{"formula": "BaSr3SnGe3", "sg": "Pmm2", "xc": "MS-PBEl", "density of states within about 0.2 eV of the Fermi level [states/eV per atom]": 0.311}
{"formula": "MoGe", "sg": "P4/nmm", "xc": "r2SCAN", "density of states within about 0.2 eV of the Fermi level [states/eV per atom]": 0.279, "mean Fermi velocity [10⁵ m/s]": 4.750, "shear modulus (Hill average) [GPa]": 129.4, "Young's modulus (Hill average) [GPa]": 319.0, "elastic constant C11 [GPa]": 318.3, "elastic constant C12 [GPa]": 144.0}
{"formula": "TiSTe", "sg": "P-6m2", "case": "at 3 GPa", "xc": "LDA", "density of states within about 0.2 eV of the Fermi level [states/eV per atom]": 0.878, "largest spin moment on one atom [μB]": 0.000, "spin polarisation near the Fermi level [%]": 5.75}
{"formula": "Ba3La", "sg": "I4/mmm", "xc": "rMS-RPBEl", "density of states within about 0.2 eV of the Fermi level [states/eV per atom]": 1.993, "mean Fermi velocity [10⁵ m/s]": 2.454}
{"formula": "PtNi5", "sg": "P-6m2", "case": "biaxially strained by +1.5% in the (0001) plane, cell otherwise fixed", "xc": "HSE06", "density of states within about 0.2 eV of the Fermi level [states/eV per atom]": 0.244, "spin polarisation near the Fermi level [%]": 8.40, "largest spin moment on one atom [μB]": 1.333}
{"formula": "TiNb2Mn3", "sg": "P4/mmm", "case": "+1% uniaxial strain along [100], other dimensions held", "xc": "r2SCAN+rVV10", "density of states within about 0.2 eV of the Fermi level [states/eV per atom]": 0.521, "spin polarisation near the Fermi level [%]": -47.93, "largest spin moment on one atom [μB]": 0.593}
{"formula": "La6As3P", "sg": "Cm", "xc": "rev-vdW-DF2", "density of states within about 0.2 eV of the Fermi level [states/eV per atom]": 0.797}
{"formula": "La4AsPCl4", "sg": "C2/m", "xc": "HSE06+D3(BJ)", "density of states within about 0.2 eV of the Fermi level [states/eV per atom]": 0.261}
{"formula": "Nb6C3N", "sg": "R3", "xc": "r2SCAN", "density of states within about 0.2 eV of the Fermi level [states/eV per atom]": 0.509}
{"formula": "B2 CoGa", "xc": "r2SCAN+rVV10", "density of states within about 0.2 eV of the Fermi level [states/eV per atom]": 0.609, "mean Fermi velocity [10⁵ m/s]": 2.533}
{"formula": "TaWMo4", "sg": "Cmmm", "case": "-3% biaxial strain in the (010) plane", "xc": "AM05", "density of states within about 0.2 eV of the Fermi level [states/eV per atom]": 0.470, "energy relative to the unstrained cell [meV/atom]": 51.47, "mean in-plane stress, positive in tension [GPa]": -17.90}
{"formula": "Ta4Pt", "sg": "Fmmm", "xc": "MS-PBEl", "density of states within about 0.2 eV of the Fermi level [states/eV per atom]": 1.030}
{"formula": "ZrCu2Ge", "sg": "Fm-3m", "xc": "HSE06", "density of states within about 0.2 eV of the Fermi level [states/eV per atom]": 0.335, "mean Fermi velocity [10⁵ m/s]": 6.371}
{"formula": "Ru2B3", "sg": "P6_3/mmc", "xc": "LDA (VWN)", "density of states within about 0.2 eV of the Fermi level [states/eV per atom]": 0.190}
{"formula": "PtSi", "sg": "Cmcm", "xc": "HSE06", "density of states within about 0.2 eV of the Fermi level [states/eV per atom]": 0.242, "mean Fermi velocity [10⁵ m/s]": 5.870}
{"formula": "B2 RuAl", "sg": "Pm-3m", "case": "-3.6% uniaxial strain along [001], other dimensions held", "xc": "TASK", "density of states within about 0.2 eV of the Fermi level [states/eV per atom]": 0.669, "mean Fermi velocity [10⁵ m/s]": 6.497, "Drude plasma energy (mean over directions) [eV]": 8.575, "Drude plasma energy (in the basal plane) [eV]": 8.511, "Drude plasma energy (along c) [eV]": 8.702, "resistivity times mean free path, ρλ (mean over directions) [10⁻¹⁶ Ω m²]": 5.460}
{"formula": "YScIrNi", "sg": "F-43m", "xc": "r2SCAN", "density of states within about 0.2 eV of the Fermi level [states/eV per atom]": 0.522, "mean Fermi velocity [10⁵ m/s]": 6.032, "Drude plasma energy (mean over directions) [eV]": 5.481, "resistivity times mean free path, ρλ (mean over directions) [10⁻¹⁶ Ω m²]": 10.41}
{"formula": "Heusler MnNi2Sb", "xc": "r2SCAN+SOC", "density of states within about 0.2 eV of the Fermi level [states/eV per atom]": 0.495, "largest spin moment on one atom [μB]": 3.902, "largest orbital moment on one atom, in size [μB]": 0.011}
{"formula": "Mo2GaC MAX phase", "sg": "P63/mmc", "case": "+2% uniaxial strain along [1-100]", "xc": "r2SCAN", "density of states within about 0.2 eV of the Fermi level [states/eV per atom]": 0.546, "energy relative to the unstrained cell [meV/atom]": 3.299, "uniaxial stress, positive in tension [GPa]": 3.964}
{"formula": "Ag7In", "sg": "Fm-3m", "xc": "PBEsol", "density of states within about 0.2 eV of the Fermi level [states/eV per atom]": 0.206}
{"formula": "CaRh2GeP", "sg": "I4mm", "xc": "BEEF-vdW", "density of states within about 0.2 eV of the Fermi level [states/eV per atom]": 0.574}
{"formula": "NiCoO2", "sg": "R-3m", "case": "biaxially strained by +3.6% in the (0001) plane", "xc": "HSE06", "density of states within about 0.2 eV of the Fermi level [states/eV per atom]": 0.089, "energy relative to the unstrained cell [meV/atom]": 27.48, "mean in-plane stress, positive in tension [GPa]": 12.27}
{"formula": "TiMnPt2", "sg": "I4/mmm", "xc": "r2SCAN", "density of states within about 0.2 eV of the Fermi level [states/eV per atom]": 0.698, "mean Fermi velocity [10⁵ m/s]": 3.502, "spin polarisation near the Fermi level [%]": -44.07, "largest spin moment on one atom [μB]": 3.973}
{"formula": "Sc2O2Te", "sg": "P-3m1", "xc": "r2SCAN+rVV10", "density of states within about 0.2 eV of the Fermi level [states/eV per atom]": 0.063}